Simulation summary

Q: What does r2SCAN+U give for Ba2Fe2GeO7 (P21) (element: Fe)?
A: The field gradient Vzz at Fe is -7.45 10²¹ V/m² and the asymmetry η of the gradient at Fe is 0.54.